{"compound": "SrLa2HfO6", "space_group": "R3", "system": "electrons", "method": "HSE06+SOC", "900 K Seebeck coefficient when doped to 1e+18 carriers per cubic centimeter [μV/K]": -581, "900 K Seebeck coefficient when doped to 1e+19 carriers per cubic centimeter [μV/K]": -385, "900 K Seebeck coefficient when doped to 1e+20 carriers per cubic centimeter [μV/K]": -204, "900 K Seebeck coefficient when doped to 1e+21 carriers per cubic centimeter [μV/K]": -108}
{"compound": "In2O(AsO4)", "space_group": "P-1", "system": "CB electrons", "method": "r²SCAN+SOC", "900 K Seebeck coefficient when doped to 1e+18 carriers per cubic centimeter [μV/K]": -627, "900 K Seebeck coefficient when doped to 1e+19 carriers per cubic centimeter [μV/K]": -429, "900 K Seebeck coefficient when doped to 1e+20 carriers per cubic centimeter [μV/K]": -235, "900 K Seebeck coefficient when doped to 1e+21 carriers per cubic centimeter [μV/K]": -75}
{"compound": "elpasolite Cs2NaSmCl6", "system": "CB electrons", "method": "r²SCAN+SOC", "900 K Seebeck coefficient when doped to 1e+18 carriers per cubic centimeter [μV/K]": -779, "900 K Seebeck coefficient when doped to 1e+19 carriers per cubic centimeter [μV/K]": -581, "900 K Seebeck coefficient when doped to 1e+20 carriers per cubic centimeter [μV/K]": -383, "900 K Seebeck coefficient when doped to 1e+21 carriers per cubic centimeter [μV/K]": -190}
{"compound": "LuAl3C3", "space_group": "P6_3/mmc", "system": "CB electrons", "method": "HSE06+SOC", "900 K Seebeck coefficient when doped to 1e+18 carriers per cubic centimeter [μV/K]": -336, "900 K Seebeck coefficient when doped to 1e+19 carriers per cubic centimeter [μV/K]": -413, "900 K Seebeck coefficient when doped to 1e+20 carriers per cubic centimeter [μV/K]": -230, "900 K Seebeck coefficient when doped to 1e+21 carriers per cubic centimeter [μV/K]": -82}
{"compound": "SrBiGaO5", "space_group": "C2/c", "system": "mobile holes (h⁺)", "method": "r²SCAN+SOC", "900 K Seebeck coefficient when doped to 1e+18 carriers per cubic centimeter [μV/K]": 814, "900 K Seebeck coefficient when doped to 1e+19 carriers per cubic centimeter [μV/K]": 618, "900 K Seebeck coefficient when doped to 1e+20 carriers per cubic centimeter [μV/K]": 419, "900 K Seebeck coefficient when doped to 1e+21 carriers per cubic centimeter [μV/K]": 221}
{"compound": "rhombohedral barium titanium oxide", "space_group": "R3m", "system": "CB electrons", "method": "r²SCAN+SOC", "900 K Seebeck coefficient when doped to 1e+18 carriers per cubic centimeter [μV/K]": -823, "900 K Seebeck coefficient when doped to 1e+19 carriers per cubic centimeter [μV/K]": -625, "900 K Seebeck coefficient when doped to 1e+20 carriers per cubic centimeter [μV/K]": -427, "900 K Seebeck coefficient when doped to 1e+21 carriers per cubic centimeter [μV/K]": -234}
{"compound": "Ca4OCl6", "space_group": "P6_3mc", "system": "CB electrons", "method": "r²SCAN+SOC", "900 K Seebeck coefficient when doped to 1e+18 carriers per cubic centimeter [μV/K]": -802, "900 K Seebeck coefficient when doped to 1e+19 carriers per cubic centimeter [μV/K]": -603, "900 K Seebeck coefficient when doped to 1e+20 carriers per cubic centimeter [μV/K]": -405, "900 K Seebeck coefficient when doped to 1e+21 carriers per cubic centimeter [μV/K]": -208}
{"compound": "In2AlN3", "space_group": "Cmc2_1", "system": "mobile holes (h⁺)", "method": "r²SCAN+SOC", "900 K Seebeck coefficient when doped to 1e+18 carriers per cubic centimeter [μV/K]": 800, "900 K Seebeck coefficient when doped to 1e+19 carriers per cubic centimeter [μV/K]": 606, "900 K Seebeck coefficient when doped to 1e+20 carriers per cubic centimeter [μV/K]": 409, "900 K Seebeck coefficient when doped to 1e+21 carriers per cubic centimeter [μV/K]": 218}
{"compound": "Sr4CaTe5", "space_group": "I4/mmm", "system": "CB electrons", "method": "HSE06+SOC", "900 K Seebeck coefficient when doped to 1e+18 carriers per cubic centimeter [μV/K]": -616, "900 K Seebeck coefficient when doped to 1e+19 carriers per cubic centimeter [μV/K]": -418, "900 K Seebeck coefficient when doped to 1e+20 carriers per cubic centimeter [μV/K]": -226, "900 K Seebeck coefficient when doped to 1e+21 carriers per cubic centimeter [μV/K]": -74}
{"compound": "lanthanum fluoride sulfide (LaSF)", "space_group": "P4/nmm", "system": "CB electrons", "method": "HSE06+SOC", "900 K Seebeck coefficient when doped to 1e+18 carriers per cubic centimeter [μV/K]": -538, "900 K Seebeck coefficient when doped to 1e+19 carriers per cubic centimeter [μV/K]": -341, "900 K Seebeck coefficient when doped to 1e+20 carriers per cubic centimeter [μV/K]": -158}
{"compound": "SrCaYBiO6", "space_group": "P-1", "system": "CB electrons", "method": "r²SCAN+SOC", "900 K Seebeck coefficient when doped to 1e+18 carriers per cubic centimeter [μV/K]": -683, "900 K Seebeck coefficient when doped to 1e+19 carriers per cubic centimeter [μV/K]": -486, "900 K Seebeck coefficient when doped to 1e+20 carriers per cubic centimeter [μV/K]": -295, "900 K Seebeck coefficient when doped to 1e+21 carriers per cubic centimeter [μV/K]": -133}
{"compound": "holmium hydride oxide (HoHO)", "space_group": "F-43m", "system": "mobile holes (h⁺)", "method": "DFT-HSE06", "900 K Seebeck coefficient when doped to 1e+18 carriers per cubic centimeter [μV/K]": 877, "900 K Seebeck coefficient when doped to 1e+19 carriers per cubic centimeter [μV/K]": 679, "900 K Seebeck coefficient when doped to 1e+20 carriers per cubic centimeter [μV/K]": 480, "900 K Seebeck coefficient when doped to 1e+21 carriers per cubic centimeter [μV/K]": 282}